According to PET-OMAD-S (machine-learned potential), Ba3Pd3GaSi2Ge6 [Fmm2] has a shear modulus (Hill average) of 38.77 GPa, a Young's modulus (Hill average) of 98.95 GPa, a highest zone-centre vibration of the computed cell of 279.5 cm⁻¹, an energy of mixing from BaPdSiGe2 and BaPdGaGe2 in the I4mm structure of -1.439 meV/atom, a Poisson's ratio (Hill average) of 0.276 and a longitudinal speed of sound in a polycrystal of 4.266 km/s. According to PET-OMAD-S (machine-learned potential), Sr4PdAu7Sn2Ge6 [I-42m] has a shear modulus (Hill average) of 24.49 GPa, a Young's modulus (Hill average) of 66.55 GPa, a highest zone-centre vibration of the computed cell of 211.7 cm⁻¹, an energy of mixing from Sr2Pd4SnGe3 and Sr2Au4SnGe3 in the P-4m2 structure of -0.506 meV/atom, a Poisson's ratio (Hill average) of 0.359 and a longitudinal speed of sound in a polycrystal of 3.392 km/s. According to EAM (force field), Ti2Ta2Co4Al5Ni3 [Cm] has a shear modulus (Hill average) of 38.83 GPa, a Young's modulus (Hill average) of 105.8 GPa, a highest zone-centre vibration of the computed cell of 349.1 cm⁻¹, a Poisson's ratio (Hill average) of 0.362, a longitudinal speed of sound in a polycrystal of 4.964 km/s and a transverse speed of sound in a polycrystal of 2.308 km/s. According to PET-OMat-S (machine-learned potential), V3Cr [Immm] has a shear modulus (Hill average) of 27.79 GPa, a Young's modulus (Hill average) of 79.43 GPa, a Poisson's ratio (Hill average) of 0.429, a longitudinal speed of sound in a polycrystal of 5.834 km/s, a transverse speed of sound in a polycrystal of 2.054 km/s and an elastic Debye temperature of 296.2 K. According to PET-OMAD-S (machine-learned potential), Hf2TiSnZn2N2 [Amm2] has a shear modulus (Hill average) of 49.58 GPa, a Young's modulus (Hill average) of 129.4 GPa, a highest zone-centre vibration of the computed cell of 457.8 cm⁻¹, a Poisson's ratio (Hill average) of 0.305, a longitudinal speed of sound in a polycrystal of 4.247 km/s and a transverse speed of sound in a polycrystal of 2.251 km/s. At the MACE-MPA-0 (machine-learned potential) level, Sc8Te3S5Se2 [P1] shows a shear modulus (Hill average) of 37.12 GPa, a Young's modulus (Hill average) of 90.98 GPa, a highest zone-centre vibration of the computed cell of 283.1 cm⁻¹, an energy of mixing from Sc4Te4Se and Sc4S4Se in the C2/m structure of 32.10 meV/atom, a Poisson's ratio (Hill average) of 0.226 and a longitudinal speed of sound in a polycrystal of 4.900 km/s. According to SevenNet-0+D3(BJ) (machine-learned potential), Sn2PtS6 [C2/m] has a shear modulus (Hill average) of 15.76 GPa, a Young's modulus (Hill average) of 40.91 GPa and a Poisson's ratio (Hill average) of 0.297. At the PET-OMat-S (machine-learned potential) level, ZrTiCoNiGe2 [Pm] shows a shear modulus (Hill average) of 74.87 GPa, a Young's modulus (Hill average) of 192.8 GPa, a highest zone-centre vibration of the computed cell of 291.1 cm⁻¹, an energy of mixing from Zr2CoNiGe2 and Ti2CoNiGe2 in the Pmc21 structure of 13.52 meV/atom, a Poisson's ratio (Hill average) of 0.287 and a longitudinal speed of sound in a polycrystal of 5.790 km/s. At the EAM (force field) level, Ti3TaCo8 [P-4m2] shows a shear modulus (Hill average) of 68.76 GPa, a Young's modulus (Hill average) of 181.7 GPa, an elastic constant C11 of 268.3 GPa, an elastic constant C12 of 106.1 GPa, an elastic constant C13 of 133.1 GPa and an elastic constant C33 of 241.0 GPa. According to PET-OMat-S+D3(BJ) (machine-learned potential), Al3InBr12 [C2] has a shear modulus (Hill average) of 9.58 GPa, a Young's modulus (Hill average) of 24.22 GPa, a highest zone-centre vibration of the computed cell of 350.2 cm⁻¹, an energy of mixing from InBr3 and AlBr3 in the C2/m structure of 4.793 meV/atom and a Poisson's ratio (Hill average) of 0.264. According to r2SCAN, Zn2GeSiAs4 [I-4] has a shear modulus (Hill average) of 46.70 GPa, a Young's modulus (Hill average) of 115.8 GPa, an elastic constant C11 of 117.7 GPa, an elastic constant C12 of 51.36 GPa, an elastic constant C13 of 53.55 GPa and an elastic constant C33 of 115.6 GPa. According to r2SCAN, MnNi6Ga [P-6m2] (remark: doubtful) has a shear modulus (Hill average) of 82.41 GPa, a Young's modulus (Hill average) of 216.4 GPa, an elastic constant C11 of 316.3 GPa, an elastic constant C12 of 151.8 GPa, an elastic constant C13 of 109.2 GPa and an elastic constant C33 of 365.6 GPa. At the PET-MAD-S 1.6+D3(BJ) (machine-learned potential) level, Cs2Tl3Br5 [C2/m] shows a shear modulus (Hill average) of 3.89 GPa, a Young's modulus (Hill average) of 10.73 GPa, a highest zone-centre vibration of the computed cell of 101.6 cm⁻¹, a Poisson's ratio (Hill average) of 0.378, a longitudinal speed of sound in a polycrystal of 1.953 km/s and a transverse speed of sound in a polycrystal of 0.864 km/s. At the MACE-MPA-0 (machine-learned potential) level, La2RhNiB2N2 [P-4m2] shows a shear modulus (Hill average) of 56.51 GPa, a Young's modulus (Hill average) of 147.2 GPa, an elastic constant C11 of 188.7 GPa, an elastic constant C12 of 100.7 GPa, an elastic constant C13 of 86.12 GPa and an elastic constant C33 of 193.6 GPa. According to HSE06, Mg2Zn3S2O3 [P1] has a shear modulus (Hill average) of 36.55 GPa, a Young's modulus (Hill average) of 97.91 GPa, an energy of mixing from Mg2Zn3O5 and Mg2Zn3S5 in the C2 structure of 66.34 meV/atom, a Poisson's ratio (Hill average) of 0.340, a longitudinal speed of sound in a polycrystal of 6.150 km/s and a transverse speed of sound in a polycrystal of 3.032 km/s. According to MACE-MPA-0+D3(BJ) (machine-learned potential), RbCdInI4Br2 [C2] has a shear modulus (Hill average) of 4.09 GPa, a Young's modulus (Hill average) of 11.20 GPa, a highest zone-centre vibration of the computed cell of 169.3 cm⁻¹, an energy of mixing from RbCdInBr6 and RbCdInI6 in the P312 structure of -2.993 meV/atom, a Poisson's ratio (Hill average) of 0.369 and a longitudinal speed of sound in a polycrystal of 2.100 km/s. At the r2SCAN level, LaPdAs [Cmcm] shows a shear modulus (Hill average) of 41.79 GPa, a Young's modulus (Hill average) of 109.9 GPa, a Poisson's ratio (Hill average) of 0.315, a longitudinal speed of sound in a polycrystal of 4.424 km/s, a transverse speed of sound in a polycrystal of 2.300 km/s and an elastic Debye temperature of 271.7 K. According to MACE-MPA-0 (machine-learned potential), Y4NiRu3Ga [Cm] has a shear modulus (Hill average) of 36.61 GPa, a Young's modulus (Hill average) of 97.48 GPa, a highest zone-centre vibration of the computed cell of 201.5 cm⁻¹, an energy of mixing from Y4Ni4Ga and Y4Ru4Ga in the C2/m structure of -24.70 meV/atom, a Poisson's ratio (Hill average) of 0.331 and a longitudinal speed of sound in a polycrystal of 4.560 km/s. At the PET-OMat-S (machine-learned potential) level, Zr8Si [I4/mmm] shows a shear modulus (Hill average) of 32.66 GPa, a Young's modulus (Hill average) of 87.86 GPa, an elastic constant C11 of 135.9 GPa, an elastic constant C12 of 73.23 GPa, an elastic constant C13 of 80.87 GPa and an elastic constant C33 of 111.6 GPa. At the MACE-MPA-0 (machine-learned potential) level, Sc2In2TeSe3 [R3m] shows a shear modulus (Hill average) of 17.00 GPa, a Young's modulus (Hill average) of 42.98 GPa, an elastic constant C11 of 62.69 GPa, an elastic constant C12 of 16.99 GPa, an elastic constant C13 of 15.70 GPa and an elastic constant C33 of 52.40 GPa. According to HSE06, MnIn [P4/mmm] (remark: doubtful) has a shear modulus (Hill average) of 28.10 GPa, a Young's modulus (Hill average) of 72.70 GPa, an elastic constant C11 of 96.91 GPa, an elastic constant C12 of 41.31 GPa, an elastic constant C13 of 36.15 GPa and an elastic constant C33 of 107.6 GPa. According to SevenNet-0 (machine-learned potential), Ag2CO3 [P2_1/m] has a shear modulus (Hill average) of 11.01 GPa, a Young's modulus (Hill average) of 30.34 GPa, a Poisson's ratio (Hill average) of 0.377, a longitudinal speed of sound in a polycrystal of 3.147 km/s, a transverse speed of sound in a polycrystal of 1.397 km/s and an elastic Debye temperature of 197.0 K. At the PET-MAD-S 1.6 (machine-learned potential) level, Si6Ge5C [P31m] shows a shear modulus (Hill average) of 62.29 GPa, a Young's modulus (Hill average) of 152.9 GPa, an energy of mixing from SiC and SiGe in the P63mc structure of 126.8 meV/atom, a Poisson's ratio (Hill average) of 0.227, a Vickers hardness (empirical estimate) of 9.406 GPa and a longitudinal speed of sound in a polycrystal of 6.673 km/s. According to SevenNet-0+D3(BJ) (machine-learned potential), Ca4O3F2 [C2/m] has a shear modulus (Hill average) of 35.96 GPa, a Young's modulus (Hill average) of 92.66 GPa, a Poisson's ratio (Hill average) of 0.288, a longitudinal speed of sound in a polycrystal of 6.379 km/s, a transverse speed of sound in a polycrystal of 3.479 km/s and an elastic Debye temperature of 465.4 K. According to PET-MAD-S 1.6+D3(BJ) (machine-learned potential), Cu4Hg2Si2Te3S5 [Pm] has a shear modulus (Hill average) of 21.58 GPa, a Young's modulus (Hill average) of 58.21 GPa, a highest zone-centre vibration of the computed cell of 466.1 cm⁻¹, an energy of mixing from Cu2HgSiS4 and Cu2HgSiTe4 in the Pmn21 structure of 46.20 meV/atom, a Poisson's ratio (Hill average) of 0.349 and a longitudinal speed of sound in a polycrystal of 3.959 km/s. At the PET-MAD-S 1.6 (machine-learned potential) level, RaSr2Cd6As6 [P-31m] shows a shear modulus (Hill average) of 25.40 GPa, a Young's modulus (Hill average) of 64.65 GPa, a highest zone-centre vibration of the computed cell of 185.6 cm⁻¹, an energy of mixing from RaCd2As2 and SrCd2As2 in the P-3m1 structure of 12.37 meV/atom, a Poisson's ratio (Hill average) of 0.273 and a longitudinal speed of sound in a polycrystal of 3.608 km/s. According to MACE-MPA-0 (machine-learned potential), Ru5NiPt2 [C2/m] has a shear modulus (Hill average) of 158.5 GPa, a Young's modulus (Hill average) of 405.0 GPa, a highest zone-centre vibration of the computed cell of 191.9 cm⁻¹, an energy of mixing from Ru5Pt3 and Ru5Ni3 in the C2/m structure of 4.375 meV/atom, a Poisson's ratio (Hill average) of 0.278 and a longitudinal speed of sound in a polycrystal of 6.031 km/s. According to PET-MAD-S 1.6 (machine-learned potential), Cs2LiSb [Cmcm] has a shear modulus (Hill average) of 5.88 GPa, a Young's modulus (Hill average) of 15.11 GPa, a highest zone-centre vibration of the computed cell of 450.7 cm⁻¹, a Poisson's ratio (Hill average) of 0.285, a longitudinal speed of sound in a polycrystal of 2.280 km/s and a transverse speed of sound in a polycrystal of 1.249 km/s. According to SevenNet-l3i5 (machine-learned potential), V2CrMo3Mn6 [I4mm] has a shear modulus (Hill average) of 78.38 GPa, a Young's modulus (Hill average) of 212.7 GPa, a highest zone-centre vibration of the computed cell of 290.1 cm⁻¹, an energy of mixing from VCr2Mn3 and VMo2Mn3 in the P4/mmm structure of -21.22 meV/atom, a Poisson's ratio (Hill average) of 0.357 and a longitudinal speed of sound in a polycrystal of 6.378 km/s. According to r2SCAN, SrNi4O8 [R-3m] (remark: doubtful: the cell is unstable against strain in DFT) has a shear modulus (Hill average) of 49.77 GPa, a Young's modulus (Hill average) of 128.4 GPa, an elastic constant C11 of 253.8 GPa, an elastic constant C12 of 83.04 GPa, an elastic constant C13 of 39.94 GPa and an elastic constant C33 of 137.9 GPa. At the PET-MAD-S 1.6 (machine-learned potential) level, Ta4Nb5Rh [P4/mmm] shows a shear modulus (Hill average) of 37.77 GPa, a Young's modulus (Hill average) of 103.9 GPa, an elastic constant C11 of 179.2 GPa, an elastic constant C12 of 134.9 GPa, an elastic constant C13 of 110.3 GPa and an elastic constant C33 of 182.4 GPa. At the PET-OMAD-S (machine-learned potential) level, Ba4Zn2In [R-3m] shows a shear modulus (Hill average) of 9.17 GPa, a Young's modulus (Hill average) of 23.08 GPa, an elastic constant C11 of 29.09 GPa, an elastic constant C12 of 14.51 GPa, an elastic constant C13 of 6.86 GPa and an elastic constant C33 of 29.58 GPa.